2H-AlN, substitutional Mn impurity at the Al site, charge 0, spin 2, about C3v symmetry, nucleus: Al with 4 N at 1.88 to 1.91 Å, 3.09 Å from the atom with the most spin, mean of 3 alike
functional: PBEsol on HSE06 geometries
quadrupole coupling eQVzz/h of ²⁷Al: -2.53 MHz
net spin on the atom (in its Voronoi cell): 0.011 electrons